Computed values

## Ru substituting for Ta in amorphous Ta50N32O18, averaged over sites
PBEsol on r²SCAN geometries results
remark: not checked against measurements; a learned potential made the glass; the electronic state varies in some hops; some hops differ from the host atom's; sites were chosen for an easy hop of the host's atom
relative activation energy for vacancy hopping vs Ta (barrier difference less binding): 0.68 eV

## Ag substituting for Ta in amorphous Ta50N32O18, averaged over sites
PBEsol on r²SCAN geometries results
remark: not checked against measurements; a learned potential made the glass; some hops differ from the host atom's; only 2 sites gave a value; sites were chosen for an easy hop of the host's atom
relative activation energy for vacancy hopping vs Ta (barrier difference less binding): -0.71 eV

## In substituting for Ta in amorphous Ta36Si14N50, averaged over sites
r2SCAN meta-GGA results
remark: not checked against measurements; a learned potential made the glass; other atoms move most in some hops; some hops differ from the host atom's; only 1 site gave a value; sites were chosen for an easy hop of the host's atom
relative activation energy for vacancy hopping vs Ta (barrier difference less binding): -1.27 eV

## K substituting for Ta in amorphous TaN, averaged over sites
PBEsol on r²SCAN geometries results
remark: not checked against measurements; a learned potential made the glass; other atoms move most in some hops; some hops don't start from their lowest state; some hops differ from the host atom's; only 1 site gave a value; sites were chosen for an easy hop of the host's atom
relative activation energy for vacancy hopping vs Ta (barrier difference less binding): -2.06 eV

## Ir substituting for Ta in amorphous Ni50Ta50, averaged over sites
PBEsol on r²SCAN geometries results
remark: the same calculation in r2SCAN missed its lab check; a learned potential made the glass; only 2 sites gave a value; sites were chosen for an easy hop of the host's atom
relative activation energy for vacancy hopping vs Ta (barrier difference less binding): 1.18 eV

## Re on Ta's site in amorphous TaN, mean over sites
RPBE on r²SCAN geometries results
remark: not checked against measurements; a learned potential made the glass; other atoms move most in some hops; some hops differ from the host atom's; sites were chosen for an easy hop of the host's atom
relative activation energy for vacancy hopping vs Ta (barrier difference less binding): -0.38 eV

## B substituting for Ta in amorphous Ru50Ta50, averaged over sites
RPBE on r²SCAN geometries results
remark: the same calculation in r2SCAN missed its lab check; a learned potential made the glass; some hops differ from the host atom's; only 1 site gave a value; sites were chosen for an easy hop of the host's atom
relative activation energy for vacancy hopping vs Ta (barrier difference less binding): -0.58 eV

## Pt substituting for Ta in amorphous Ta4N5, averaged over sites
RPBE on r²SCAN geometries results
remark: not checked against measurements; a learned potential made the glass; other atoms move most in some hops; some hops don't start from their lowest state; some hops differ from the host atom's; sites were chosen for an easy hop of the host's atom
relative activation energy for vacancy hopping vs Ta (barrier difference less binding): 0.22 eV

## Ag substituting for Ta in amorphous Ta4N5, averaged over sites
PBEsol on r²SCAN geometries results
remark: not checked against measurements; a learned potential made the glass; some hops differ from the host atom's; only 1 site gave a value; sites were chosen for an easy hop of the host's atom
relative activation energy for vacancy hopping vs Ta (barrier difference less binding): 0.62 eV